- potassium hexahydroxyplumbate in R-3: r2SCAN+rVV10 net magnetic moment μ 0.00 Bohr magnetons per atom
- Mg2Ti3O8 in P4332: r²SCAN enthalpy of formation -3.22 eV/atom
- RbBeP in P4/nmm: a learned potential, on slabs that it relaxed and DFT didn't Wulff-averaged surface energy from slabs optimized by a machine learning interatomic potential without DFT relaxation 0.16 J m-2, relative area of the predominant {hkl} family on the equilibrium crystal shape (ECS), from MLIP-optimized slabs without DFT reoptimization 60 %, flatness of the equilibrium crystal shape from slabs relaxed with a machine-learning potential rather than DFT 3.74, equilibrium morphology elongation (slabs optimised with an ML potential, not with DFT) 1, sphericity of the equilibrium crystal shape from slabs relaxed with a machine-learning potential rather than DFT 0.70
- Sr7Ge2Te3(31-3) surface in C2/m: r2SCAN+rVV10 E_surf 0.59 J m-2
- AgCu2O4 in C2/m: r²SCAN atomic volume 11.2 A^3/atom
- Y2V2O7 in Fd-3m, ion: O, by: vacancy, directions: 3: a learned potential (on structures that it relaxed and DFT didn't) ML-potential V_O diffusion barrier E_mig for transport in all three directions 0.22 eV
- Mn2Rh3AgIn2 in Pmmn: r²SCAN atomic volume 15.9 A^3/atom
- CsNiV3O9 in P-6c2: HSE06 theoretical smallest valence-to-conduction band separation at the same k-point 3.93 eV
- SnTa2O6 in C2/c, (100) surface: r2SCAN+rVV10 ionization potential 5.40 eV
- W2MoAu2Si5 in Pmmn: r²SCAN density ρ 11.42 g cm⁻³, ΔE vs. competing phases 40 meV atom⁻¹, atomisation energy per atom 5.42 eV/atom, N(E_F) 0.18 per eV per atom
- Sr3SnTe4 in Cmmm: HSE06 theoretical smallest valence-to-conduction band separation at the same k-point 2.36 eV, density ρ 5.07 g cm⁻³, ΔE vs. competing phases 32 meV atom⁻¹
- Cs2SiSb2 in C2/c: the study of doping limits (r2SCAN+rVV10, against HSE06's band edges) p-type Fermi level limit above E_v -0.70 eV, CBM energy minus n-type Fermi-level pinning energy -0.38 eV
- OsIrAl3 in I4mm: r²SCAN enthalpy of formation -0.74 eV/atom
- HgTi3S4 in P2: r²SCAN net magnetic moment μ 0.04 Bohr magnetons per atom
- CsKPtTe3 in P-1: r2SCAN+rVV10 net magnetic moment μ 0.00 Bohr magnetons per atom
- K7NaSn8O12 in R32: HSE06 enthalpy of formation -1.41 eV/atom
- FePd5(151) surface in Cmmm: r²SCAN work function Φ 4.80 eV
- Ba2MoO4(001) surface in I4/mmm: r²SCAN ΔE_ads of undissociated H2 at the r²SCAN level -0.10 eV
- TmHfN2 in Fd-3m: r²SCAN density ρ 12.53 g cm⁻³, ΔE vs. competing phases -10 meV atom⁻¹, N(E_F) 0.20 per eV per atom
- Tl2Sr11Zn23O36 in P1, non-spin-polarized: HSE06 atomic volume 12.6 A^3/atom
- HfSnO4(111) surface in P2/c: r²SCAN E_surf 1.47 J m-2
- Sr3As8Te3 in P21/m: r2SCAN+rVV10 net magnetic moment μ 0.00 Bohr magnetons per atom
- HfZrO4 in P2/c, (010) surface: r²SCAN (remark: on (010), next to O and Zr) E_a(H2(g) dissociative adsorption, r2SCAN) 0.6 eV, dissociation barrier of adsorbed H2 (r2SCAN) 0.75 eV, transition-state (TS) energy for H2 splitting at the r2SCAN level 0.60 eV, final-state energy for H2 dissociation onto adjacent sites (r2SCAN) 0.32 eV
- V3C in Cmcm, dilute O impurity: r²SCAN solution energy of O on the C site -3.35 eV, heat of solution of oxygen on the carbon sublattice at the solubility limit 1.56 eV, volume change per O atom substituting for C 1.7 Å^3